DFT results

Crystal  Case  Method  Remark  Binding energy (positive if bound) relative to 2 separate atoms of interstitial F 4.5 Å into the amorphous Si3N4 (Fermi level at the VBM of Si) [eV]  Binding energy (positive if bound) relative to 2 separate atoms of interstitial F 4.5 Å into the amorphous Si3N4 (Fermi level at mid-gap of Si) [eV]  Binding energy (positive if bound) relative to 2 separate atoms of interstitial F 4.5 Å into the amorphous Si3N4 (Fermi level at the CBM of Si) [eV]
an N vacancy with added 2 F near the interface of Si3N4 on Si(001)  0.1 Å into the Si from interface 1  r2SCAN meta-GGA  one site in one model; not checked against measurements  5.42  4.38  3.39